DFT results

## amorphous InGaZnO4 (cooled at 270 K/ps), In atom (bonded to 6 O; 3.95 Å from the defect) at interstitial H (charge -1; as a hydroxyl; nearest metals Ga at 2.5 Å, Ga at 2.6 Å, Zn at 2.6 Å, In at 2.7 Å and Ga at 2.8 Å)
HSE06 on r²SCAN geometries results
remark: such values missed their lab check, which had only other elements; a learned potential made the glass; it may ionize in a larger cell; metals trap two of the electrons, and in HSE06 such forms are almost never as stable as charge +1; includes a lasting rearrangement of the glass
C_Q(¹¹⁵In): 195 MHz